Computed values

Task: estimate the r²SCAN+rVV10 result for the reaction Zn-O + HCl → Zn-Cl + H-O of one molecule with one Zn-O bond in vitreous Zn$_{2}$SiO$_{4}$ (at one 1.87 Å bond picked as typical, with the attacked Zn bonded to 4 O, and the leaving O to 1 Si and 2 Zn at angles of 111° and 127° to the bond, in the product) (remark: a learned potential made the glass; other bonds change too; the molecule falls apart with no barrier; the attacked bond doesn't fully break).
Answer: Bader effective charge of the Zn being attacked 1.38 e, Bader charge on the leaving O atom -1.51 e, Bader charge q of the Cl from the incoming molecule -0.68 e and partial charge (Bader) on the transferred H 0.66 e

Q: What does r²SCAN+rVV10 give for the reaction Zn-O + H2 → Zn-H + H-O of one molecule with one Zn-O bond in vitreous ZnSnO$_{3}$ (at one 2.07 Å bond picked as typical, with the attacked Zn bonded to 4 O, and the leaving O to 3 Zn and 1 Sn at angles of 80°, 109° and 125° to the bond, at the transition state) (remark: a learned potential made the glass; other bonds change too; reducing the cations instead may be far more favourable; a higher saddle may lie on the way)?
A: The Bader effective charge of the Zn being attacked is 1.29 e, the Bader charge on the leaving O atom is -1.21 e, the Bader effective charge of the attacking H atom from the molecule is -0.29 e and the partial charge (Bader) on the transferred H is 0.34 e.